Formula, Symmetry, Method, Remark, Result
PbEuI4, P2/m, HSE06 hybrid DFT, -, computed least direct gap 2.71 eV
h-boron nitride, "P63/mmc, No. 194", r2SCAN+rVV10, -, mean Bader charge (B) 2.30 e; mean Bader charge (N) -2.30 e
SnAu4MgSc2, "R-3m, No. 166", r2SCAN meta-GGA, -, interband ε2 (3 eV) 12; interband ε2 (5 eV) 7.3
C28H32B2N8O2S4U, "P-1, No. 2", r2SCAN+rVV10 shifted to the HSE06 gap, -, refractive index at 589 nm (at 28° from a) 1.76; refractive index at 589 nm (at 44° from c) 1.86; refractive index at 589 nm (at 46° from c) 1.97
lanthanum chromite, "Pm-3m, No. 221", r2SCAN+U, -, mean Bader charge (La) 2.16 e; mean Bader charge (Cr) 1.87 e; mean Bader charge (O) -1.34 e
Pd14CuTe, Amm2, r2SCAN meta-GGA, -, states at the Fermi level 1.15 per eV per atom
SrRh4Sn6, I-42m, r2SCAN meta-GGA, -, plasma frequency 2.87 eV; rms Fermi velocity 4.94 ×10⁵ m/s; resistivity times mean free path 33.1 ×10⁻¹⁶ Ω m²; lowest plasma frequency 1.92 eV; highest plasma frequency 3.24 eV; resistivity times mean free path along best axis 27.1 ×10⁻¹⁶ Ω m²
Ti2Zr3Sc, "P-62m, No. 189", r2SCAN meta-GGA, -, largest spin moment within a sphere 1.00 μB; mean spin splitting in the top 1 eV of filled states 0.010 eV; mean spin splitting in the bottom 1 eV of empty states 0.010 eV; largest spin polarisation of a current 0.0 %; best other order less best altermagnet 25 meV per magnetic atom
Ag8Sc3, "C2/m, No. 12", r2SCAN meta-GGA, -, mean Bader charge (Sc) 1.58 e; mean Bader charge (Ag) -0.59 e
RhGeTe3, R-3, r2SCAN+rVV10, -, field gradient Vzz (Rh) 0.53 ×10²¹ V/m²; field gradient's asymmetry (Rh) 0.00; field gradient Vzz (Ge) -7.21 ×10²¹ V/m²; field gradient's asymmetry (Ge) 0.00; quadrupole coupling size (Ge) 34.2 MHz; highest NQR line (Ge) 5.70 MHz
HfI3, P63/mcm, r2SCAN+rVV10, -, mean Bader basin volume (Hf) 15.0 Å³; mean Bader basin volume (I) 44.4 Å³
MnTa2Se6, C2/m, r2SCAN+rVV10, -, site moments (Mn) 3.39 μB; site moments (Ta) 0.16 μB
NbVNiIr, Pmmm, r2SCAN meta-GGA, -, absorption of a small sphere in water (400 to 700 nm) 9.6 μm²/μm³; absorption of a small sphere in water (700 to 1350 nm) 3.7 μm²/μm³
Sn4Cu4Zr3, "Immm, No. 71", r2SCAN meta-GGA, -, reflectance (450 nm) 51 %; reflectance (550 nm) 53 %; reflectance (633 nm) 51 %; reflectance (650 nm) 51 %
SnNiSr, "C2/m, No. 12", r2SCAN meta-GGA, "metallic, and in good metals electrons carry most of the heat", bulk over shear modulus 1.75; longitudinal sound speed 3.51 km/s; transverse sound speed 2.00 km/s; mean sound speed 2.22 km/s; Debye temperature 226 K; minimum lattice thermal conductivity 0.49 W/(m K)
MoWV14, "Cmmm, No. 65", r2SCAN meta-GGA, "metallic, and in good metals electrons carry most of the heat", bulk over shear modulus 3.06; longitudinal sound speed 5.60 km/s; transverse sound speed 2.67 km/s; mean sound speed 3.00 km/s; Debye temperature 374 K; minimum lattice thermal conductivity 1.1 W/(m K)